Simulation summary

[LDA] Sb2Te3 (antimony tritelluride) [R-3m], [11-20] axis strained uniaxially by -1.5%: lowest zone-center optical phonon frequency (negative if imaginary) = 52.50 cm⁻¹
[PET-OMat-S (machine-learned potential)] FePdB2 [I-4m2] (remark: without LO-TO splitting): maximum zone-center phonon frequency (no LO-TO splitting) = 688 cm⁻¹